Simulation summary

| Formula | Space group | Method | Real part ε_1 of the complex permittivity for 633 nm light | Imaginary part of the dielectric constant at a wavelength of 633 nm |
|---|---|---|---|---|
| Ge4P3 | R-3m | r2SCAN+rVV10 | -16 | 63 |
| Pd7InP2 | I4/mmm | DFT (r2SCAN) | -7.3 | 21 |
| MgZn4Ge | F-43m | DFT (r2SCAN) | -37 | 30 |
| NiRuP4 | P2/m | DFT (r2SCAN) | 19 | 13 |
| Mn3AlC2 | P6_3/mmc | DFT (r2SCAN) | 9.8 | 22 |
| ScFeRuSi2 | I-4m2 | DFT (r2SCAN) | 0.68 | 19 |
| Sr2Ir3AuGe4 | P-4m2 | DFT (r2SCAN) | -6.9 | 9.7 |
| TiTa2AlC2 | P6_3/mmc | DFT (r2SCAN) | 8.0 | 24 |
| Cu5Au2Ge | I4/mmm | DFT (r2SCAN) | -12 | 12 |
| LaYRu2Zn | Imm2 | DFT (r2SCAN) | 2.0 | 20 |
| SrIn2Ga2 | I4/mmm | DFT (r2SCAN) | -2.4 | 21 |
| Ba2Rh5Sb4 | Fmmm | DFT (r2SCAN) | 1.2 | 14 |